First-principles data

| Formula | Symmetry | Functional | Remark | Formation energy per atom [eV per atom] |
|---|---|---|---|---|
| Pb3ZnSTe3 | Amm2 | r2SCAN | - | -0.49 |
| Ti2NiAl3 | P3m1 | LDA | doubtful: it includes the strain energy of another functional's geometry | -0.20 |
| CaScS2 | P63/mmc | PET-OMAD-S (machine-learned potential) | - | -2.05 |
| Mg3Zn2Te5 | I-4m2 | r2SCAN | - | -0.84 |
| AgMgVSO3 | P1 | PBEsol | - | -1.70 |
| CdZnPb2As4 | I-4 | PET-OMat-S (machine-learned potential) | - | 0.00 |
| MgCu5 | P-62m | PBEsol | - | -0.02 |
| TaW2Ti | Imm2 | HSE06 | - | -0.04 |
| HfSnS4 | C2/m | rVV10 | - | -1.04 |
| K2NaLiTeSe | I212121 | PBEsol | - | -1.06 |
| MgCd6Se5Te2 | R3m | r2SCAN | - | -0.77 |
| Sr5Ga | P4/mmm | HSE06 | doubtful: it includes the strain energy of another functional's geometry | -0.11 |